Computed values

1. AlN (aluminium nitride), Li-H pair (Li(Al)–H(i)), charge +1, spin 1, about Cs symmetry, nucleus: Al with 4 N at 1.87 to 1.90 Å, 1.9 Å from the atom with the most spin, mean of 4 alike: hybrid DFT (HSE06) (remark: the ground state is unsure) e²qQ/h of ²⁷Al 4.32 MHz, asymmetry parameter η 0.67, spin density integrated over the atom's Voronoi cell -0.002 electrons, PAW-sphere s spin population of the atom -0.003 electrons, net p-electron spin within the atom's projector augmented-wave sphere -0.005 electrons, integrated d spin density inside the atomic PAW sphere 0.004 electrons
2. alpha-aluminium oxide (R-3c, rhombohedral), Mg-N pair (Mg(Al)–N(O)), charge +3, spin 1/2, about C1 symmetry, nucleus: Al with 6 O at 1.79 to 2.15 Å, 2.56 Å from the atom with the most spin: hybrid DFT (HSE06) e²qQ/h of ²⁷Al 8.34 MHz, asymmetry parameter η 0.30, spin density integrated over the atom's Voronoi cell 0.002 electrons, net p-electron spin within the atom's projector augmented-wave sphere 0.001 electrons